* product-complex minimum on the gas-phase potential energy surface for the protolysis RuF₅ + H₂O₂ → Ru(OOH)F₄ + HF, 2S + 1 = 4: ωB97X-D3(BJ) Ru-F distance (bond that the reaction breaks) 2.19 Å, Ru-F Mayer bond order (bond that the reaction breaks) 0.32, H-O distance (bond that the reaction breaks) 3.95 Å, H-O Mayer bond order (bond that the reaction breaks) 0.00, Ru-O distance (bond that the reaction forms) 2.05 Å, Ru-O Mayer bond order (bond that the reaction forms) 0.63
* Ge(100)-p(2×2) with tilted dimers and no adsorbates, reaction Ti(OiPr)4 → Ti(OiPr)3* + OiPr* (dissociative adsorption), 1.28 nm² supercell: r2SCAN+rVV10 (remark: crowded by its periodic images) Ti-Ge distance at the transition state (a bond that the reaction forms) 2.60 Å, O-Ge distance at the transition state (a bond that the reaction forms) 1.84 Å, Ti-O distance at the transition state (a bond that the reaction breaks) 2.82 Å, lower bound on the transition state's imaginary frequency 30 cm-1
* WO₃ (tungsten trioxide) (P2₁/c), Pdᵢ: r2SCAN meta-GGA (remark: the spin is unsure; a lower state may be missing) unpaired electrons (charge +4) 0.0, unpaired electrons (charge +3) 1, unpaired electrons (charge +2) 0.0, unpaired electrons (charge +1) 1, unpaired electrons (charge 0) 0.0, local moment on the Pd atom (charge +3, in its PAW sphere) 0.60 μB
* amorphous CaMgSi2O6, one H2 molecule, at one cell's bottleneck, in a ring of 2 Mg, 3 Si and 5 O atoms, centred 2.01 Å from the nearest atom of the undisturbed glass, closest contact H to O 2.16 Å: transition-state theory on r2SCAN+rVV10 (remark: not checked against measurements; a learned potential made the glass; one of the path's saddles is unconfirmed, so the barrier may be too low; uncertain by an order of magnitude or more; a real film may be far more permeable) log10 of the permeability in mol/(m s Pa) (that cell's, dilute gas, 25 °C) -27.8, log10 of the permeability in mol/(m s Pa) (that cell's, dilute gas, 200 °C) -22.3, log10 of the permeability in mol/(m s Pa) (that cell's, dilute gas, 400 °C) -19.4, log10 of the permeability in mol/(m s Pa) (that cell's, dilute gas, 900 °C) -16.5
* silicon vacancy (V_Si) in the vicinity of the Si(001)-Si₃N₄ interface, 1.2 Å from interface 1 on the Si side: HSE06 hybrid DFT (remark: one site in one model; one charge is only metastable; the defect moves or rebonds away from this site; includes a wider rearrangement of the stack; this method missed its lab check) transition level above valence band of Si (+2/+1) -0.19 eV
* a layer of atomic F on the Si-terminated Mo3Si(110) surface, 10.3 F atoms/nm²: r2SCAN+rVV10 on rescaled rev-vdW-DF2 geometries (remark: the same calculation in rev-vdW-DF2 missed its lab check on pure metals; metastable, as a structure with another adatom moved lies lower) mean adsorption energy per F atom (F taken from gaseous HF minus ½ H2, negative if exothermic) -1.05 eV
* SiO2 on GaN(1-100), Ga atom (bonded to 3 N at 1.93 to 1.96 Å; 1.9 Å from the defect's centre; 4.4 Å into the GaN from the interface) (the higher in binding energy of 2 such) at an N vacancy (charge +1; 3.4 Å into the GaN from the interface) in a stack: PBEsol ΔSCF on HSE06 geometries (remark: atoms' shifts narrowly missed their lab check; one small model of the interface) core-level Ga 2p binding-energy shift (relative to the same atom without the defect) 0.45 eV, initial-state part of the Ga 2p shift (relative to the same atom without the defect) 0.85 eV, final-state (screening) part of the Ga 2p shift (relative to the same atom without the defect) -0.40 eV
* GaP (gallium phosphide), Pd_Ga: HSE06 hybrid DFT emission width at 300 K (hole capture at charge -2) 0.26 eV